DFT results

Compound & Symmetry & System & Theory & Remark & Specific surface energy [J/m2] & experiment \\
\hline
Sc3In2N5 & C2/m & (100) surface, 14.0 Å film & PET-OMat-S (machine-learned potential) & - & 2.11 & - \\
face-centered cubic Ag & - & (1 1 1) slab, film 9.4 angstroms in thickness & SCC-DFTB (tight binding) & - & 1.05 & Ag (Fm-3m): mean surface energy = 1.1 J/m² \\
ordered Si$_{1.5}$Ge$_{0.5}$C & C222$_{1}$ & (1 1 0) slab, film 4.5 angstroms in thickness & PBEsol & - & 1.31 & - \\
In$_{3}$PAsSb & Imm2 & (1 0 0) slab, film 6.6 angstroms in thickness & PBEsol & doubtful: it includes the strain energy of another functional's geometry & 0.59 & - \\
NbYBa$_{2}$O$_{6}$ & Fm-3m & (1 1 0) slab, film 8.9 angstroms in thickness & r²SCAN & - & 1.43 & - \\
rhombohedral GeTe & - & (11-20) slab, film 4.2 angstroms in thickness & PBEsol & - & 0.28 & - \\
AlMoB MAB phase & - & (0 0 1) slab, film 9.3 angstroms in thickness & WC & doubtful: it includes the strain energy of another functional's geometry & 3.12 & - \\
GaPdLi$_{2}$ & F-43m & (1 1 0) slab, film 8.5 angstroms in thickness & PBEsol & - & 1.07 & - \\